Computed values

Si2CSn [P2/m] by MS-B86bl => E_f 0.46 eV/atom
RbKNaSb [F-43m], (110) surface, 11.5 Å film by DFT (PBEsol) => ionisation energy 2.66 eV
rhombohedral PtNi₃ [R-3m] by r2SCAN+rVV10 => magnetic moment per atom 0.66 Bohr magnetons per atom; vs experiment: Ni0.75Pt0.25 (alloy): saturation moment per atom = 0.44 μB
Mn2AuN [R-3m], neutral N vacancy, 28-atom cell, from the pure elements by HSE06 hybrid DFT (remark: doubtful: it includes the strain energy of another functional's geometry) => formation energy E_f 0.26 eV